First-principles data

Crystal, Space group, Method, Result
MnFe2Ti3(PO4)6, No. 1, DFT-HSE06, sizes of the largest moments within atomic spheres (Mn) 4.14 μB; sizes of the largest moments within atomic spheres (Fe) 3.56 μB
Ru2Re(NH3)10Cl10, C2/m, r2SCAN+rVV10 shifted to the HSE06 gap, calculated onset above band gap 0.06 eV; onset of direct absorption at 10 per μm 3.82 eV; direct absorption at 589 nm 0.00 per μm; efficiency of an ideal solar cell 0.5 μm thick by direct absorption 5.8 %
Li3Ce2HfS6, No. 12, DFT-r2SCAN, states at Fermi level with spin-orbit coupling 0.38 per eV per atom
Ti4Nb2Mn, No. 12, DFT-r2SCAN, quadrupole coupling size (Mn) 9.88 MHz; highest NQR line (Mn) 2.79 MHz
Ni5Pt6Ga, No. 65, DFT-r2SCAN, states at Fermi level with spin-orbit coupling 0.87 per eV per atom
NbVAl6, No. 123, DFT-r2SCAN, mean Bader charge (Nb) -0.64 e; mean Bader charge (V) -0.03 e; mean Bader charge (Al) 0.11 e
La2Pd3ZnAl4, No. 115, DFT-r2SCAN, resistivity times mean free path along worst axis 23.5 ×10⁻¹⁶ Ω m²
BaCeAgS3, No. 63, r2SCAN+rVV10, energy above hull 0.0 meV/atom; cohesive energy 5.07 eV/atom; density 5.24 g/cm³
V2Te2O9, No. 43, DFT-r2SCAN, shear modulus 27.2 GPa; Young's modulus 66.3 GPa; Poisson ratio 0.22; density 4.80 g/cm³; hydrostatic bulk modulus 39.1 GPa; universal anisotropy index 0.38
GdV6Sn6, No. 191, DFT-r2SCAN, plasma frequency 2.50 eV; rms Fermi velocity 3.17 ×10⁵ m/s; resistivity times mean free path 26.9 ×10⁻¹⁶ Ω m²; lowest plasma frequency 2.28 eV; highest plasma frequency 2.60 eV; resistivity times mean free path along best axis 23.7 ×10⁻¹⁶ Ω m²
CaSnCl4, No. 12, r2SCAN+rVV10, formation energy -1.95 eV/atom
CaPd6Au6, No. 71, DFT-r2SCAN, field gradient Vzz (Ca) -0.21 ×10²¹ V/m²; field gradient's asymmetry (Ca) 0.45; quadrupole coupling size (Ca) 0.208 MHz; highest NQR line (Ca) 0.044 MHz